an antiparallel bilayer of GaSe-type InS in AbbA AccA stacking, sites lettered from the bottom, anions in capitals | HSE06-D3(BJ) on r²SCAN+rVV10 geometries (remark: not checked against measurements; sensitive to the layer spacing, which this method didn't relax) | relative stacking energy (reference: AbbA BaaB): 121.79 meV per unit cell
one-layer AlGaSeTe2 sheet isostructural with α-In2Se3, atomic layers Te-Al-Se-Ga-Te counted from the bottom, relative to the polar form with its fourfold metal at the bottom, polarity-reversed form, own relaxed lattice | GGA-PBEsol (remark: not checked against measurements; the gap closes away from the polar form, so it's sensitive to the k-mesh; the polar form is unstable) | total energy referenced to the polar state: -376.89 meV per 5-atom cell
Mo(NH2)I2* + H* → Mo(NH2)I* + HI* on the Mo/N-terminated β-Mo2N(001) surface | harmonic transition-state theory on r²SCAN+rVV10//rev-vdW-DF2 (remark: the same calculation in rev-vdW-DF2 missed its lab check on barriers; the program warned about an electronic state; no saddle, and the path may rise further) | common logarithm of the rate constant of the forward reaction in s⁻¹ per site, at 200 °C and unit coverages: -8.7 | common logarithm of the rate constant of the forward reaction in s⁻¹ per site, at 300 °C and unit coverages: -4.7 | common logarithm of the rate constant of the forward reaction in s⁻¹ per site, at 400 °C and unit coverages: -1.8 | base-10 logarithm of the per-site reverse rate constant in s⁻¹ at 300 °C and unit coverages: 13.1
amorphous oxide of Ga and Zn in the atomic ratio 1:2, Ga atom (bonded to 4 O at 1.82 to 1.88 Å), defect-free, melt-quenched sample 3 | LAK on r²SCAN geometries (remark: such values missed their lab check; a learned potential made the glass; the sign means little, as η is near 1) | ⁷¹Ga quadrupolar coupling constant C_Q: -15.4 MHz
the gas-phase abstraction MoCp2Cl2 + SiCl3 → MoCp2Cl + SiCl4 | ωB97X-D3(BJ) | Hirshfeld stockholder charge on the first product's molybdenum atom: 0.41 e | Si-Cl distance (new bond, second product): 2.02 Å | Mayer bond index for the Si-Cl bond formed in the second product: 1.25 | Hirshfeld atomic charge of Si in the second reaction product: 0.34 e
the first transition state in the aqueous cleavage of the Si-Ge bond of SiH3-GeH3 (a cluster model of SiGe) by water (helped by NH3), 3 further explicit waters, etchant at 1 mol/L, direct path with no adduct; at this point: Si-O forms, Si-Ge breaks and H transfer | ωB97M-V/SMD//B3LYP-D4 | Si-Ge Wiberg bond order (bond to the leaving group): 0.74 | IAO net charge q(Si) of the central atom: 0.68 e | intrinsic atomic orbital (IAO) charge of the departing germanium: 0.01 e | Wiberg bond index of the forming Si–O bond: 0.36
otherwise H-covered Si(110), band of the bend of SiH bonded to three Si (4 modes per cell) beside the reacting site before the step SiH2Cl2(g) → SiH2Cl* + Cl* (at two bonded surface atoms (bare Si and bare Si)), 1.3 nm² cell | GGA-PBEsol (remark: not checked against measurements) | per-cell infrared absorption intensity for light polarized normal to the surface: 1.6 km/mol
zinc-blende BP, substitutional Cu on the B site, q = -2, n_def = 1 × 10²⁰ cm⁻³, no scattering by free carriers | PBEsol (partly with r²SCAN force constants) + T-matrix and Boltzmann transport (remark: the same calculation in r2SCAN missed its lab check on dopants that give free carriers; from a small supercell, whose images affect the defect strongly) | average rate of phonon scattering by defects at 1.5 THz: 0.20 ns⁻¹ | average rate of phonon scattering by defects at 2 THz: 0.77 ns⁻¹ | average rate of phonon scattering by defects at 3 THz: 8.9 ns⁻¹ | average rate of phonon scattering by defects at 4 THz: 280 ns⁻¹ | average rate of phonon scattering by defects at 6 THz: 79 ns⁻¹ | average rate of phonon scattering by defects at 8 THz: 110 ns⁻¹
otherwise H-saturated 3C-SiC(001)-2×1 slab, reaction SiCl4(g) → SiCl3* + Cl* (dissociative adsorption) at the two atoms of one dimer (bare Si and bare Si), 1.52 nm² simulation cell | r²SCAN+rVV10 (remark: this method missed its lab check on barriers) | activation barrier relative to the adsorbed state: 0.17 eV | energy of the transition state above the separated reactants: -0.25 eV | reverse reaction barrier: 2.62 eV | ΔE‡_overall, largest rise from any state to a subsequent one: 0.17 eV
amorphous SiO2 with 4.1 F per nm², etch step (*O)3SiF + CH3F(g) → (*O)2SiF2 + *OCH3 (CH3F breaking the Si-O back bond), at the Si that starts bonded to F at 1.56, O at 1.61, O at 1.62 and O at 1.64 Å, whose 1.61 Å bond breaks, 1.45 nm² cell | transition-state theory on rev-vdW-DF2//r²SCAN+rVV10 (remark: r2SCAN+rVV10 missed its lab check on barriers; one patch of a glass that a learned potential made; one site of one small amorphous model; other bonds change too; the surface is metastable, as it has a lower form) | base-10 logarithm of the reaction rate in s⁻¹ per unoccupied site, starting from the gaseous reactant at 1 Torr and 25 °C: -35.6 | base-10 logarithm of the reaction rate in s⁻¹ per unoccupied site, starting from the gaseous reactant at 1 Torr and 250 °C: -19.5 | base-10 logarithm of the reaction rate in s⁻¹ per unoccupied site, starting from the gaseous reactant at 1 Torr and 600 °C: -10.6 | log₁₀[k(25 °C)/s⁻¹] for reaction from the adsorbed complex: -29.9 | log₁₀[k(250 °C)/s⁻¹] for reaction from the adsorbed complex: -12.0 | log₁₀[k(600 °C)/s⁻¹] for reaction from the adsorbed complex: -2.4
bare zinc-blende ZnS(110), C atom (bonded to 2 O and C) of intact adsorbed acetic acid, surface coverage 0.82 nm⁻² | PBEsol ΔSCF on r²SCAN+rVV10 geometries (remark: not checked against measurements; less sure, as electrons probably drifted into a level that the hole pulls down) | C 1s core-level shift (CLS) from the line of C with bonds to 2 O and to C in gas-phase AcOH: -0.88 eV
Ir(CH2CHCH2)3(ads) → Ir(CH2CHCH2)2(CH2CCH2)(ads) + H(ads) on Ir(211) at a NH precoverage of 7.7 nm⁻², periodic surface cell of 1.82 square nanometres | RPBE//rev-vdW-DF2 | transition-state level on the energy profile, with the gas-phase reactant as zero: 2.61 eV | ΔE_TS relative to the clean surface (gas-phase reference for both): 4.00 eV
hydroxylated m-ZrO2(001) (7.5 μ-OH per nm²), band of the bend of OH bonded to two Zr (the 2nd highest in wavenumber of 3 such; 4 modes per cell) at the reacting site before the step O-H* + HfCl4 → O-HfCl3* + HCl, slab model with a cell area of 1.1 nm² | rev-vdW-DF2 (remark: such values missed their lab check in r2SCAN+rVV10) | intensity-weighted centroid of the harmonic frequencies: 669 cm-1
Pca2_1 ZrO2 (001) slab in vacuum (6 cation layers), P ∥ c, 1×2 lateral cell, 2 OH⁻ on the positive end and 2 H⁺ on the negative end, 1 Zr replaced by Al and 1 O replaced by F per 53 Å² cell, dopants in the central layers | LDA on r²SCAN+rVV10 geometries (remark: not checked against measurements; includes a rearrangement of a face) | dopant solution energy per Al atom, referenced to α-Al2O3 and HF consumed and monoclinic ZrO2 and H2O released: -0.232 eV per Al
NH-terminated TiN(111) (1 ML of NH on the sites of the next N layer), O atom (in HO2; bonded to O, and to Ti of the surface) of reacted O3 (split into HO2 (with H from the slab, on Ti) and O (on Ti)), surface coverage 1.08 nm⁻² | r²SCAN on r²SCAN+rVV10 geometries (remark: an idealized termination; other products may be lower) | ground-state QTAIM charge of O: -0.54 e | Bader charge of O with the core hole (hole charge included): -0.37 e | change in adsorbate Bader electron population from the ground state to the core-hole state (overestimates electron transfer): 0.72
ZrO2 in the antipolar Pbca structure, dual-substituted on the cation sublattice with 3.12% Ge and 3.12% Sn, zero stress, one Zr30GeSnO64 special quasirandom structure (SQS) | r²SCAN+rVV10 | mean Bader charge on Ge atoms: 2.48 e | mean Bader charge on Zr atoms: 2.69 e | mean Bader charge on Sn atoms: 2.60 e | mean Bader charge on O atoms: -1.34 e
clean germanium (001) surface with a 2×1 reconstruction, reaction H2S(g) → SH* + H* (dissociative adsorption) at neighbouring atoms of two dimers in one row (bare Ge and bare Ge), 2.56 nm² simulation cell | transition-state theory on HSE06-D3(BJ)//r²SCAN+rVV10 (remark: r2SCAN+rVV10 missed its lab check on barriers) | lg(k/s⁻¹), adsorbed state → TS, at 300 °C: 9.9 | lg(k/s⁻¹), adsorbed state → TS, at 400 °C: 10.2 | lg(k/s⁻¹), adsorbed state → TS, at 500 °C: 10.4
clean MgO(100) surface, C atom (bonded to H and 2 C, and to Mg of the surface) of intact adsorbed hexafluoroacetylacetone (enol), surface coverage 0.71 nm⁻² | r²SCAN on r²SCAN+rVV10 geometries (remark: at best metastable, as a reacted form is lower; a bond of the surface opens) | ground-state QTAIM charge of C: -0.10 e | Bader charge of C with the core hole (hole charge included): -1.27 e | change in adsorbate Bader electron population from the ground state to the core-hole state (overestimates electron transfer): 0.18
gaseous NbCl4(NCO), name: tetrachloro(isocyanato)niobium | CCSD(T)//ωB97X-D3(BJ) (remark: not checked against measurements) | ionization energy without geometry relaxation: 11.01 eV | IP_ad: 10.09 eV | vertical electron affinity (VEA): 2.82 eV | AEA: 3.20 eV | anion vertical detachment energy: 3.44 eV
AlBrCl2* → AlBrCl* + Cl* step on Al-terminated D0₂₃-ZrAl3(110) | RPBE//rev-vdW-DF2 | reaction barrier measured from the adsorbed reactant: 0.11 eV | transition-state level on the energy profile, with the gas-phase reactant as zero: -1.29 eV
fluorinated m-HfO2(-111) with 18.3 F/nm², reaction Hf* + F* + NH3(g) → Hf(NH2)* + HF(g) at a top Hf atom (originally bonded to 6 F; already out on the surface, 6.3 Å from its lattice site), rebuilt surface geometry, in-plane cell area 1.31 nm² | ωB97M-V//r²SCAN+rVV10 (remark: not checked against measurements; the surface has many rebuilt forms, and lower ones may exist; the surface is metastable, as it has a lower form) | ΔE_uptake of the ligand: 0.84 eV
h-boron nitride (space group P6_3/mmc, No. 194), C–B complex (C_N–B_N), at the measured lattice, charge +3, atom: C with 4 B at 1.54 to 1.59 Å, part of the defect | PBEsol ΔSCF on r²SCAN geometries (remark: such values missed their lab check) | C 1s core-level binding energy shift relative to substitutional C on the N site in charge state -1: 5.89 eV
near-interfacial In DB backed by one O and two P in the HfO2/InP(001) heterostructure (In-terminated substrate), 0.9 Å into the InP from interface 2, the lower cation-terminated (001) face of InP against HfO2, total charge +1, reaction: In-H → bare In + H in a nearby bond | r²SCAN (remark: one path at one site in one model; more than one step, with one saddle converged; not checked against measurements) | energy barrier from the initial state to the transition state: 0.05 eV
gaseous AsO2F, name: fluorodioxoarsenic | G0W0@ωB97X-D3(BJ)//ωB97X-D3(BJ) | binding energy of the occupied level numbered 1 from the HOMO, degenerate sets counted once: 12.9 eV | binding energy of the occupied level numbered 2 from the HOMO, degenerate sets counted once: 13.6 eV | binding energy of the occupied level numbered 3 from the HOMO, degenerate sets counted once: 14.6 eV | binding energy of the occupied level numbered 4 from the HOMO, degenerate sets counted once: 15.0 eV | binding energy of the occupied level numbered 5 from the HOMO, degenerate sets counted once: 17.2 eV | binding energy of the occupied level numbered 6 from the HOMO, degenerate sets counted once: 17.4 eV
Si(110)/SiO2/HfO2 system, Si dangling bond (backed by three Si, a centre of the Pb family) near the interface, 0.9 Å into the Si from interface 1, the upper (110) face of Si against SiO2, total charge 0, reaction: Si• + H2 → Si-H + H | RPBE (remark: one path at one site in one model; the same calculation in HSE06 missed its lab check) | reaction energy referenced to isolated reactants, with the products fully separated: 1.83 eV
hafnon (hafnium(IV) silicate), Sn on the Hf site (Sn_Hf), charge +1, spin 1/2, about C1 symmetry, nucleus: O with 1 Si at 1.61 Å, 1 Sn at 2.22 Å and 1 Hf at 2.26 Å, 2.52 Å from the atom with the most spin | HSE06 | ¹⁷O A-tensor eigenvalue of smallest magnitude: 5.11 MHz | ¹⁷O principal hyperfine coupling constant (middle by magnitude): 5.41 MHz | oxygen-17 hyperfine interaction tensor eigenvalue farthest from zero: -19.9 MHz | core spin-polarisation contribution to A_iso(¹⁷O): 6.97 MHz
MFM capacitor at V = 0 (film: Pca21 Hf0.5Zr0.5O2 (001), both electrodes: TaN (111) with Ta termination), 8 cation planes thick, ordered alloy, rock-salt TaN strained to fit the film, abrupt single-domain model, polarization counted from cubic fluorite, with 1 O added for each outermost cation at its top interface, polarized away from the top interface, at the interface that the polarization points away from | r²SCAN+rVV10 (remark: not checked against measurements) | number of contacts per unit area between film O and electrode Ta atoms: 40.4 per nm² | minimum O(film)–Ta(electrode) interatomic distance d_min: 2.08 Å | mean contact distance between the film's oxygen and the electrode's tantalum atoms: 2.16 Å | number of contacts per unit area between film Hf and electrode Ta atoms: 11.4 per nm² | minimum Hf(film)–Ta(electrode) interatomic distance d_min: 3.06 Å | mean contact distance between the film's hafnium and the electrode's tantalum atoms: 3.56 Å
ZrN (zirconium(III) nitride) (space group Fm-3m, No. 225), under (111)[-1-12] shear, all other stress components relaxed | r²SCAN | strain energy at 1.4% shear strain: 1.3 meV per atom | strain energy at 3.5% shear strain: 7.8 meV per atom | strain energy at 7% shear strain: 31.1 meV per atom | strain energy at 10.5% shear strain: 69.5 meV per atom | strain energy at 14% shear strain: 120.9 meV per atom | strain energy at 17.5% shear strain: 182.1 meV per atom
TiSi2 (space group Fddd), randomly placed In atoms on Si sites, 11.9 per 100 lattice sites, or 18% of the Si sites, atoms at rest, averaged over directions | PBEsol + Kubo-Greenwood | residual electrical resistivity: 56.2 micro-ohm cm | residual resistivity per unit defect concentration: 4.7 μΩ cm per % of sites
bare (001) surface of monoclinic HfO2, C atom (in C6H15O3Si; bonded to 2 H, O and C; C-O 1.45 Å, C-C 1.51 Å; one of 2 alike) of reacted Si(OEt)4 (split into C6H15O3Si (on Hf and O) and C2H5O (on Hf)), surface coverage 0.95 nm⁻² | r²SCAN ΔSCF on r²SCAN+rVV10 geometries (remark: its lab check passed, but had no case like this; the surface is metastable, as it has a lower form; other products may be lower) | binding energy E_b of the carbon 1s level with respect to the vacuum level of the surface without adsorbates (calibrated to one measured line): 292.68 eV
lanthanum-doped ZrO2, antipolar orthorhombic phase (Pbca), 6.25% of cation sites doped, 1.56% of oxygen sites vacant as compensation, epitaxially strained to the (111) plane of the polar phase at 0% biaxial strain, in its own lowest-energy orientation, single Zr30La2O63 SQS | r²SCAN (remark: not checked against measurements) | calculated band gap (counting any defect levels): 4.02 eV
interstitial Sn in amorphous Ni50Ta50, seeded in the largest open-volume sites and relaxed, site-averaged | PBEsol on r²SCAN geometries (remark: the same calculation in r2SCAN missed its lab check; a learned potential made the glass; some hops end in hardly any well; single hops understate the barrier to diffusion) | lowest single-hop migration barrier: 1.69 eV